First-principles data

With r2SCAN ΔSCF on r2SCAN+rVV10 geometries, we obtain for an O atom (bonded to 3 Ti of the surface) of adsorbed atomic O on TiN(111) with a mixed O/OH termination (O:OH = 2:1) filling all sites of the next N layer (surface concentration Γ = 1.08 nm⁻²) (remark: its lab check passed, but had no case like this; an idealized termination; a bond of the surface opens) an O 1s core-level binding energy (CLBE, Fermi-level reference, aligned to one measured peak) of 530.72 eV.

Calculations on H⁺ fragment ion production via e⁻ + PH2(NCO) → PH(NCO) + H⁺ + 2e⁻ in the gas phase with PBE0-D3(BJ)//ωB97X-D3(BJ) (remark: not checked against measurements) yield a thermodynamic threshold energy at 0 K of 16.72 eV.

With a collision-limit estimate on PBE0-D3(BJ), we obtain for the gas-phase reaction TeCl(OMe) → TeCl + OMe (remark: not checked against measurements; spin-orbit coupling is treated only roughly) a log10(k∞,max/s⁻¹) at 200 °C of -5.1, a log10(k∞,max/s⁻¹) at 300 °C of -1.1 and a log10(k∞,max/s⁻¹) at 400 °C of 1.6.

Calculations on the etch step *Sr + *OH + HF(g) → *Sr-F + H2O(g) (HF turning OH into H2O, with its F going to Sr; once the site has reacted with 1 HF) on clean tetragonal SrTiO3(001) with SrO as the outermost layer (A = 1.21 nm² per surface cell) with r2SCAN+rVV10 (remark: not checked against measurements) yield an adsorption energy before reaction (negative if bound) of -1.20 eV, a reaction energy from the separated reactants to the separated products of -0.42 eV, an energy of the adsorbed product state with respect to the separated reactants of -1.48 eV and a ΔE_des of the gaseous product of 1.06 eV.

With ωB97X-D3(BJ), we obtain for gaseous MoHCl4 (name: tetrachlorohydridomolybdenum) a zero-point energy correction of 0.367 eV, a lowest harmonic frequency of 14 cm^-1 and a harmonic wavenumber of the highest-frequency mode of 2136 cm^-1.

Calculations on Co grown pseudomorphically on Ni(111) (1 ML) with r2SCAN+rVV10 yield an electron work function of 5.27 eV, a minimum first-layer–substrate Ni distance of 2.42 Å, a Bader partial charge per atom in the first layer of 0.04 e, an absolute Hirshfeld spin moment per atom of the top layer of 1.88 μ_B and a surface d-band center vs. EF, top layer of -1.91 eV.

Calculations on the surface reaction cyclo[CCCH2CCCHCHCH]* → CH2CCCHCHCHCC* over the Al/Ir-terminated (110) plane of IrAl with harmonic transition-state theory on optB88-vdW//rev-vdW-DF2 (remark: the same calculation in rev-vdW-DF2 missed its lab check on barriers; the barrier may be too low, as DFT didn't follow the whole path) yield a base-10 logarithm of the forward reaction rate constant in s⁻¹ at 200 °C of 3.3, a base-10 logarithm of the forward reaction rate constant in s⁻¹ at 300 °C of 5.1, a base-10 logarithm of the forward reaction rate constant in s⁻¹ at 400 °C of 6.4 and a log₁₀ of the backward rate constant kb (s⁻¹) at 300 °C of 5.4.

With PBEsol, we obtain for the (10-11) facet of ruthenium (Ru) (P63/mmc, no. 194) (unreconstructed, terrace termination with the short first interlayer spacing) (remark: not checked against measurements) a WF of 5.1 eV. As measured, Ru (hcp, P63/mmc) has a work function of 4.71 eV (298 K).